Computed values

Task: estimate the r²SCAN result for Ge4 Li4 Nd3 [Immm] (remark: 4f levels left out).
Answer: computed band-gap energy 0.0 eV

Q: What does HSE give for AgHg2AlTe4 [I-42m]?
A: The computed band-gap energy is 0.9 eV.

Q: What does HSEsol give for Cs1 Hg1 Sc1 Se3 [P2₁/m]?
A: The computed band-gap energy is 1.9 eV.

Task: estimate the HSE result for Ge2 O5 Sr1 [Cmce].
Answer: computed band-gap energy 4.1 eV